First-principles data

Task: estimate the DFT (PBEsol) result for the Ba-Mg-Pd compound BaMgPd₂ in R-3m, #166.
Answer: electronic density of states near the Fermi level (within about 0.2 eV) 0.423 states/eV per atom, mean Fermi velocity ⟨v_F⟩ 5.242 10⁵ m/s, G_H 22.32 GPa, Young's modulus (Voigt–Reuss–Hill average) 57.13 GPa, c11 86.56 GPa and c12 27.03 GPa

Q: What does r2SCAN meta-GGA give for Pt3In in Cmmm?
A: The electronic density of states near the Fermi level (within about 0.2 eV) is 0.502 states/eV per atom, the mean Fermi velocity ⟨v_F⟩ is 5.054 10⁵ m/s, the directionally averaged bare plasma frequency is 4.919 eV, the orientation-averaged ρλ product is 12.95 10⁻¹⁶ Ω m² and the relative total energy (Pm-3m phase taken as zero) is 90.02 meV/atom.

Task: estimate the optB88-vdW result for vanadium molybdenum sulfide (VMoS₄) in Amm2, #38.
Answer: electronic density of states near the Fermi level (within about 0.2 eV) 0.548 states/eV per atom

Task: estimate the DFT-LDA result for Y3PdAg2 in P4/mmm (at 1.5 GPa).
Answer: electronic density of states near the Fermi level (within about 0.2 eV) 0.727 states/eV per atom

Task: estimate the HSE06 hybrid DFT result for titanium tantalum germanide (TiTaGe) in I4/mmm, #139.
Answer: electronic density of states near the Fermi level (within about 0.2 eV) 0.389 states/eV per atom

Task: estimate the r2SCAN meta-GGA result for the Au-Ag-Sn compound Au₂AgSn in I-4m2, #119.
Answer: electronic density of states near the Fermi level (within about 0.2 eV) 0.270 states/eV per atom, mean Fermi velocity ⟨v_F⟩ 9.804 10⁵ m/s, directionally averaged bare plasma frequency 6.512 eV, basal-plane Drude plasma energy ħω_p 7.071 eV, unscreened plasma frequency along c 5.219 eV and orientation-averaged ρλ product 13.53 10⁻¹⁶ Ω m²

Task: estimate the DFT (PBEsol) result for the W-Au-Pd compound W₂AuPd₃ in Pmm2, #25 (ε_[001] = +1.6%, uniaxial).
Answer: electronic density of states near the Fermi level (within about 0.2 eV) 0.523 states/eV per atom, energy difference ΔE with respect to the unstrained lattice 3.911 meV/atom and uniaxial stress (+ tensile, − compressive) 5.069 GPa

Task: estimate the rVV10+SOC result for fluorite-type platinum dialuminide in Fm-3m, #225 (ε_[111] = +1.2%, uniaxial).
Answer: electronic density of states near the Fermi level (within about 0.2 eV) 0.411 states/eV per atom, mean Fermi velocity ⟨v_F⟩ 9.183 10⁵ m/s, energy difference ΔE with respect to the unstrained lattice 0.919 meV/atom and uniaxial stress (+ tensile, − compressive) 1.391 GPa

Q: What does DFT (PBEsol) give for the Pd-Pt-Ag-Al compound PdPtAgAl in I4/mmm, #139?
A: The electronic density of states near the Fermi level (within about 0.2 eV) is 0.261 states/eV per atom, the G_H is 62.88 GPa, the Young's modulus (Voigt–Reuss–Hill average) is 168.3 GPa, the c11 is 241.4 GPa, the c12 is 139.0 GPa and the c13 is 145.1 GPa.

Task: estimate the r2SCAN+SOC result for cobalt(II) telluride in P6₃/mmc, #194 (using the CrTe cell parameters).
Answer: electronic density of states near the Fermi level (within about 0.2 eV) 0.881 states/eV per atom, maximum site-projected spin moment 2.040 Bohr magnetons and largest single-atom μ_orb (magnitude) 0.094 Bohr magnetons

Task: estimate the r2SCAN meta-GGA result for the La-Ag-Al compound LaAg₂Al in Fm-3m, #225.
Answer: electronic density of states near the Fermi level (within about 0.2 eV) 0.394 states/eV per atom, mean Fermi velocity ⟨v_F⟩ 5.883 10⁵ m/s, directionally averaged bare plasma frequency 4.078 eV and orientation-averaged ρλ product 19.00 10⁻¹⁶ Ω m²

Task: estimate the LAK result for Nb3MoRu2 in P4/mmm (remark: doubtful).
Answer: electronic density of states near the Fermi level (within about 0.2 eV) 0.663 states/eV per atom

Task: estimate the DFT-LDA result for platinum nickel germanide (PtNi₃Ge₂) in P4mm, #99.
Answer: electronic density of states near the Fermi level (within about 0.2 eV) 0.222 states/eV per atom

Task: estimate the r2SCAN+D3(BJ)-ATM result for tantalum titanium antimonide (TaTiSb) in P4/nmm, #129 (using the HfTiSb cell parameters).
Answer: electronic density of states near the Fermi level (within about 0.2 eV) 0.650 states/eV per atom

Q: What does r2SCAN-L give for strontium iridium oxide (Sr₂IrO₃) in Immm, #71?
A: The electronic density of states near the Fermi level (within about 0.2 eV) is 0.288 states/eV per atom.

Q: What does DFT (PBEsol) give for ScVB4 in Immm?
A: The electronic density of states near the Fermi level (within about 0.2 eV) is 0.173 states/eV per atom, the G_H is 250.0 GPa, the Young's modulus (Voigt–Reuss–Hill average) is 558.7 GPa, the directionally averaged bare plasma frequency is 2.942 eV, the orientation-averaged ρλ product is 27.51 10⁻¹⁶ Ω m² and the Poisson's ratio (Voigt–Reuss–Hill average) is 0.117.